bare a-Al₂O₃, Cl atom (in Cl3Ti; bonded to Ti, and to Al of the surface) of reacted TiCl4 (split into Cl3Ti (on Al and O) and Cl (on Al)), coverage 0.90 per nm² / PBEsol ΔSCF on r2SCAN+rVV10 geometries (remark: its lab check passed, but had no case like this; one small patch, and a learned potential made the glass; other products may be lower) / core-level Cl 2p3/2 binding energy (from the vacuum level of the adsorbate-free surface, calibrated to one measured line) 205.80 eV
clean Mo(110), Cl atom (in Cl3W; bonded to W, and to 2 Mo of the surface; Cl-W 2.68 Å, Cl-surface Mo 2.60 to 2.68 Å) of the adsorbed product of the step WCl4* → WCl3* + Cl* (earlier: WCl5 dissociates at its bond to Cl), coverage 0.89 per nm² / r2SCAN ΔSCF on r2SCAN+rVV10 geometries (remark: its lab check passed, but had no case like this; the product may have lower forms) / core-level Cl 2p3/2 binding energy (from the Fermi level, calibrated to one measured line) 198.89 eV
Ru(0001), with a quarter layer of O in hcp hollows (2×2), Cl atom (bonded to 3 Ru of the surface) of reacted SiHCl3 (split into Cl2Si (on O and Ru), H (on Ru) and Cl (on Ru)), coverage 0.99 per nm² / r2SCAN ΔSCF on r2SCAN+rVV10 geometries (remark: its lab check passed, but had no case like this; other products may be lower) / core-level Cl 2p3/2 binding energy (from the Fermi level, calibrated to one measured line) 198.64 eV
SiO₂(101) (α-cristobalite, single SiOH: 4.9 nm⁻²), Cl atom (bonded to Ta; Cl-Ta 2.35 Å; one of 4 alike) of intact adsorbed TaCl5, coverage 0.61 per nm² / PBEsol ΔSCF on r2SCAN+rVV10 geometries (remark: its lab check passed, but had no case like this) / core-level Cl 2p3/2 binding energy (from the vacuum level of the adsorbate-free surface, calibrated to one measured line) 204.73 eV
amorphous InGaZnO₄ with 6.9 OH groups/nm², Cl atom (bonded to Ti, and to In of the surface) of intact adsorbed TiCl4, coverage 0.86 per nm² / HSE06 ΔSCF on r2SCAN+rVV10 geometries (remark: its lab check passed, but had no case like this; one small patch, and a learned potential made the glass; the surface is metastable, as it has a lower form; a bond of the surface opens) / core-level Cl 2p3/2 binding energy (from the vacuum level of the adsorbate-free surface, calibrated to one measured line) 204.03 eV
pristine RuAl (110) facet, Cl atom (bonded to P, and to Ru of the surface) of intact adsorbed PCl3, coverage 1.00 per nm² / PBEsol ΔSCF on r2SCAN+rVV10 geometries (remark: its lab check passed, but had no case like this; at best metastable, as a reacted form is lower) / core-level Cl 2p3/2 binding energy (from the Fermi level, calibrated to one measured line) 198.87 eV
bare, unpassivated NiSi(010) (space group No. 62, Pnma setting, b shortest), Cl atom (in Cl2P; bonded to P) of reacted PCl3 (split into Cl2P (on Ni and Si) and Cl (on Si)), coverage 0.89 per nm² / RPBE ΔSCF on r2SCAN+rVV10 geometries (remark: its lab check passed, but had no case like this; the thin slab distorts; the surface is metastable, as it has a lower form; other products may be lower) / core-level Cl 2p3/2 binding energy (from the Fermi level, calibrated to one measured line) 199.01 eV
bare β-Si3N4(0001), Cl atom (bonded to Hf, and to Si of the surface; one of 3 alike) of intact adsorbed HfCl4, coverage 0.67 per nm² / HSE06 ΔSCF on r2SCAN+rVV10 geometries (remark: its lab check passed, but had no case like this; the surface is metastable, as it has a lower form; partly dissociated, with a bond stretched by over 18%) / core-level Cl 2p3/2 binding energy (from the vacuum level of the adsorbate-free surface, calibrated to one measured line) 205.32 eV